When the (010) surface of CaNiGa2 (Cmcm) (ending in Ca over 2 Ga) is calculated with r2SCAN, the displacement of surface calcium atoms away from the middle of the slab is -0.22 angstrom.

We ran r2SCAN on the (010) facet of monoclinic aluminum niobate (AlNbO4 termination above AlNbO4) and found that its displacement of surface aluminum atoms away from the middle of the slab is -0.19 angstrom and its displacement of surface niobium atoms away from the middle of the slab is 0.04 angstrom.

We ran r2SCAN on the (11-2) facet of lanthanum vanadium oxide La11V4O26 (P-1) (O (out of 6 O) termination above 5 O (out of 6 O) and 2 O) and found that its displacement of surface oxygen atoms away from the middle of the slab is -0.46 angstrom.

We ran r2SCAN+U on the (010) surface of NiV2Te2O10 (P-1) (ending in Te over O) and found that its displacement of surface tellurium atoms away from the middle of the slab is -0.55 angstrom.

When the (001) facet of sarabauite CaSb10O10S6 (O termination above S) is calculated with r2SCAN, the displacement of surface oxygen atoms away from the middle of the slab is 0.03 angstrom.

When the (102) facet of cerium hafnium oxide CeHf3O8 (P-1) (CeHfO6 termination above 2 Hf) is calculated with r2SCAN, the displacement of surface hafnium atoms away from the middle of the slab is -0.26 angstrom and the displacement of surface cerium atoms away from the middle of the slab is -0.05 angstrom.

When the (010) surface of La4Pt2Bi (Cmcm) (ending in half a plane of La over La) is calculated with r2SCAN, the displacement of surface lanthanum atoms away from the middle of the slab is -0.43 angstrom.

When the (101) facet of bismuth zirconium oxide BiZr2O2 (I4/mmm) (Zr termination above O) is calculated with r2SCAN, the displacement of surface zirconium atoms away from the middle of the slab is -0.42 angstrom.

We ran r2SCAN+rVV10 on the (010) facet of silver mercury tin sulfide Ag2HgSnS4 (Pmn2_1) (Ag2S2 termination above S) and found that its displacement of surface silver atoms away from the middle of the slab is -0.59 angstrom and its displacement of surface sulfur atoms away from the middle of the slab is 0.15 angstrom.

We ran r2SCAN+U on the (110) facet of cadmium manganese oxide Cd2Mn3O8 (C2/m) (O termination above O and Cd) and found that its displacement of surface oxygen atoms away from the middle of the slab is -0.06 angstrom.

When the (10-10) surface of U2Ti (P6/mmm) (ending in half a plane of Ti over U) is calculated with r2SCAN, the displacement of surface titanium atoms away from the middle of the slab is -0.12 angstrom.

When the (114) facet of yttrium zinc silicide Y3Zn4Si4 (Immm) (Si termination above Si and Zn) is calculated with r2SCAN, the displacement of surface silicon atoms away from the middle of the slab is -0.04 angstrom.